DFT results

## Cd2 Hg1 S3 (No. 119)
r2SCAN+rVV10 results
enthalpy of formation: -0.59 eV atom⁻¹

## InGa2Al2Sb5 (C2)
HSEsol results
enthalpy of formation: -0.23 eV atom⁻¹

## Al2 N9 Zn1 Zr6 (No. 160)
DFT-r2SCAN results
enthalpy of formation: -1.67 eV atom⁻¹

## Al4 Cu1 Ga1 W2 (No. 132)
DFT-r2SCAN results
enthalpy of formation: -0.15 eV atom⁻¹

## Al4 B12 Ti1 V1 (No. 191)
DFT-r2SCAN results
enthalpy of formation: -0.34 eV atom⁻¹

## Ba1 Ge1 O2 (No. 63)
DFT-r2SCAN results
enthalpy of formation: -2.28 eV atom⁻¹

## Ba2 C6 F5 Sr1 (No. 156)
DFT-r2SCAN results
enthalpy of formation: -2.24 eV atom⁻¹

## Ba3 Cu8 Se6 Te2 Tl1 (No. 123)
DFT-r2SCAN results
enthalpy of formation: -0.79 eV atom⁻¹

## monoclinic double perovskite Pb₂CoTeO₆ (No. 14)
r2SCAN+U results
enthalpy of formation: -1.31 eV atom⁻¹

## 24R-SiC (R3m)
DFT-HSE06 results
enthalpy of formation: -0.28 eV atom⁻¹
experiment: SiC (phase not stated): formation enthalpy = -65.3 kJ/mol (298 K)

## Al2 Sb1 Te1 (No. 123)
DFT-r2SCAN results
enthalpy of formation: -0.13 eV atom⁻¹

## Ag1 In1 Te4 Zn2 (No. 82)
r2SCAN+rVV10 results
enthalpy of formation: -0.42 eV atom⁻¹